DFT results

At the r2SCAN meta-GGA level, Cu segregated at the Σ9 (221)[1-10] symmetric tilt grain boundary in fcc Rh (solute swapped for a Rh atom 1.7 Å from the plane of the boundary, one per 0.87 nm² of boundary area) (remark: this method missed its lab check) shows an impurity segregation energy with respect to the substitutional position in bulk Rh (negative = attractive) of -0.12 eV.

According to RPBE, P at the coincidence interface of Rh(111) with Si-terminated 3C-SiC(111) (one solute atom per 0.75 nm², matched at 4:3 surface cells, rotated by 30°, SiC strained by 0.7% and 0.7%) (remark: not checked against measurements; an idealized interface, with no sites tried inside the SiC) has a lowest segregation energy, referenced to a substitutional site in bulk Rh (negative values favour segregation) of -0.62 eV.

According to r2SCAN meta-GGA, Al at the Rh/TiN coincidence phase boundary with (111) planes facing each other and N-terminated TiN (substituting for Rh 1.0 Å from the interface plane, one solute atom per 1.00 nm², matched at 16:13 surface cells, rotated by 13.9°, TiN strained by -0.4% and -0.4%) (remark: not checked against measurements; an idealized interface, with no sites tried inside the TiN) has an impurity segregation energy with respect to the substitutional position in bulk Rh (negative = attractive) of -0.06 eV.

At the DFT (PBEsol) level, zinc at the coincidence-lattice interface of rhodium (111) with the (0001) face of β-phase Si3N4 (areal solute density 1/1.56 nm⁻², commensurate 25:3 surface cells, θ = 30°, ε(Si3N4) = 2%, 2%) (remark: not checked against measurements; an idealized interface, with no sites tried inside the Si3N4) shows a lowest segregation energy, referenced to a substitutional site in bulk Rh (negative values favour segregation) of -0.57 eV.

At the r2SCAN meta-GGA level, silicon at the coincidence-lattice interface of rhodium (111) with the oxygen-terminated (0001) face of α-quartz SiO2 (most stable interstitial site, one solute atom per 0.81 nm², matched at 13:4 surface cells, rotated by 13.9°, SiO2 strained by -1.5% and -1.5%) (remark: not checked against measurements; an idealized interface, with no sites tried inside the SiO2; an atom of the other material was displaced) shows an impurity segregation energy with respect to the substitutional position in bulk Rh (negative = attractive) of -1.92 eV.

According to DFT (PBEsol), Ta segregant at the Al-terminated Rh(111)/α-Al2O3(0001) coincidence interface (areal solute density 1/0.75 nm⁻², commensurate 3:1 surface cells, θ = 30°, ε(Al2O3) = -2.2%, -2.2%) (remark: not checked against measurements; an idealized interface, with no sites tried inside the Al2O3; the cell's two interfaces act on each other across the thin layer) has a lowest segregation energy, referenced to a substitutional site in bulk Rh (negative values favour segregation) of -0.35 eV.